First-principles data

At the r²SCAN+D3(BJ)-ATM level, C5H10N10O2 (P-1) (at 0.5 GPa) shows an orientationally averaged effective hole mass (harmonic average) of 4.629 mₑ.

At the r2SCAN level, Ni9Co2Fe (P4/mmm) (at 4 GPa) shows a net spin moment of 1.14 Bohr magnetons per atom.

At the PET-MAD-S 1.6 (machine-learned potential) level, PbRhS (P21/c) (remark: without LO-TO splitting) shows a highest phonon wavenumber at q = 0 (without LO–TO splitting) of 377 cm^-1.

According to PET-MAD-S 1.6 (machine-learned potential), perovskite MoSrO3 (Pm-3m) has a volume of 12.5 Å3/atom.

At the HISS level, CoFeCrYC (Pmmm) (under biaxial strain of -4.5% in the (001) plane, other dimensions fixed) shows a calculated band gap Eg of 0.00 eV.

At the r²SCAN+rVV10 level, Co2Ru2NbTi (Imm2) shows a volume of 13.6 Å3/atom.

At the PBEsol level, ScCs2Br5 (P4/mmm) shows a GH of 6.16 GPa, a Hill-averaged Young's modulus of 15.59 GPa, an elastic constant C11 of 19.38 GPa, an elastic constant C12 of 1.82 GPa and an elastic constant C13 of 5.65 GPa.

At the optB88-vdW level, C10H4F3NO2S (P21/c) (at 4 GPa) (remark: doubtful) shows a conduction-band effective mass of 6.99 mₑ.

According to PET-OMat-S (machine-learned potential), AlCoIrMn (P4/nmm) (+0.8% uniaxial strain parallel to [001]) has a volume of 13.0 Å3/atom.

According to DSH, CdTe (P-3m1) (remark: doubtful: the step to a band edge, which was taken from another method's bands, may not hold here) has a calculated band gap Eg of 1.71 eV. In experiments on CdTe (sphalerite, F-43m), the band gap is 1.5 eV (at Γ).

According to LDA, β-KrF2 (P42/mnm) (at 2 GPa) has a calculated band gap Eg of 2.80 eV.

According to M11, Cs2HfBr5I (I4mm) has a calculated band gap Eg of 8.72 eV.